First-principles data

When Ti6KS8 (space group No. 147) is calculated with DFT-r2SCAN, the Vzz(K) is 4.01 ×10²¹ V/m², the EFG asymmetry parameter η at the K site is 0.00, the K quadrupolar coupling constant CQ (absolute value) is 5.84 MHz, the frequency of the uppermost K NQR line is 2.92 MHz, the Vzz(Ti) is -2.40 ×10²¹ V/m² and the EFG asymmetry parameter η at the Ti site is 0.98. When Sn3GaCa3 (space group No. 12) is calculated with DFT-r2SCAN, the Ga 4s orbital occupancy per atom is 1.3, the occupied Ga 4s band center relative to the Fermi level is -6.66 eV, the Ga 4p orbital occupancy per atom is 2.4, the occupied Ga 4p band center relative to the Fermi level is -3.41 eV, the Sn 5s orbital occupancy per atom is 1.5 and the occupied Sn 5s band center relative to the Fermi level is -7.46 eV. We ran DFT-r2SCAN on Cr2ScB6 (space group No. 71) and found that its magnetic moment per atom is 0.00 μB/atom. When CeB4 (space group P4/mbm) is calculated with DFT-r2SCAN, the saturation magnetization is 0.056 T and the DOS spin polarization at EF is 30 %.